crystal	system	theory	remark	result
the gas-phase ligand exchange Ti(CH3)Br3 + Al(CH3)3 → Ti(CH3)2Br2 + Al(CH3)2Br	-	transition-state theory with Eckart tunneling on ωB97M-V//ωB97X-D3(BJ)	not checked against measurements; a lower saddle may exist; overstated, as the saddle lies below the reactants	high-pressure-limit log₁₀(reaction efficiency per collision) at 100 °C -5.4; high-pressure-limit log₁₀(reaction efficiency per collision) at 200 °C -5.5; high-pressure-limit log₁₀(reaction efficiency per collision) at 300 °C -5.6; high-pressure-limit log₁₀(reaction efficiency per collision) at 400 °C -5.6
Si3N4 (amorphous, surface NH2: 4.3 nm⁻², surface NH: 4.3 nm⁻²)	band of the scissor of NH2 bonded to Si (mixed with the scissor of NH2 bonded to Hf and Si; 3 modes per cell) at the reacting site after the step N-H* + HfCl4 → N-HfCl3* + HCl, A_cell = 1.2 nm²	PBEsol	not checked against measurements; one small patch, and a learned potential made the glass; the product may have lower forms; rough, from few k-points	in-plane IR intensity per cell (x + y) 51 km/mol
fluorinated monoclinic HfO2(-111) with a surface F density of 18.3 × 10¹⁴ cm⁻²	F atom (bonded to W; F-W 1.82 Å) of intact adsorbed WF6, surface coverage 0.76 nm⁻²	HSE06 ΔSCF on r2SCAN+rVV10 geometries	not checked against measurements; the surface is metastable, as it has a lower form; a bond of the surface opens; less sure, as electrons probably drifted into a level that the hole pulls down	EB(F 1s) − EB(F 1s, F bonded to W in WF6 gas) 0.50 eV
the reaction Mo(N(CH3)2)4(g) + 16 H2O(g) → Mo(s) + 8 CO2(g) + 28 H2(g) + 2 N2(g)	-	RPBE//rev-vdW-DF2	this method missed its lab check, putting depositions too far uphill	reaction energy from total electronic energies 8.44 eV; ΔG at 200 °C with each gas at 1 bar -8.19 eV; ΔG at 300 °C with each gas at 1 bar -10.57 eV; ΔG at 400 °C with each gas at 1 bar -13.02 eV
GeO2 on Ge(001)	O atom (bonded to 2 Ge at 1.75 to 1.87 Å with an angle of 106°; 2.2 Å from the defect's centre; 2.0 Å into the amorphous GeO2 from the interface) at interstitial H (charge -1; 0.1 Å into the amorphous GeO2 from the interface) in a stack	HSE06	one small model of the interface; includes a wider rearrangement of the stack; atoms move off their sites	O IAO charge (ground state) -0.86 e
GaF3(01-12) surface at its five-coordinated site	reaction GaH3* → Ga vacancy + GaH3(g) at a top Ga atom (originally bonded to 5 F), A = 2.01 nm² per surface cell	rev-vdW-DF2//r2SCAN+rVV10	not checked against measurements; a state may be metastable	desorption energy of the volatile etch product 2.15 eV
aqueous cleavage of the Si-O bond of Si(OH)3-OB(OH)3⁻ (a cluster model of borosilicate glass) by HF with H3PO4	explicit solvation by 3 extra waters, 1 molar etchant in preassociated form, associative channel	LC-ωPBE-D3(BJ)/SMD//B3LYP-D4	this method missed its lab check; in ωB97M-V/SMD it lies below a neighboring minimum, so is no barrier from that side	Gibbs energy ΔG of transition state 2 (transfer of hydrogen) relative to the infinitely separated reactants at 25 °C 7.5 kJ mol⁻¹
surface step SiH3CH3(ads) → CH3(ads) + SiH3(ads) on Co/Si-terminated CoSi(100) with a preadsorbed Cl coverage of 8.5 nm⁻²	lateral cell area: 1.17 nm²	RPBE//rev-vdW-DF2	not checked against measurements; the surface itself rearranges	ΔE of reaction with adsorbates at infinite separation 2.58 eV